interstitial hydrogen in amorphous tin zinc oxide (Sn:Zn = 2:1), per-site values, averaged
functional: DD-PBE0
remark: a learned potential made the glass; not checked against measurements; some of its traps are shallow in r2SCAN, and may ionise in a larger cell
formation energy difference ΔEf (OH adjacent to two trapped electrons − hydride, q = -1): -1.00 eV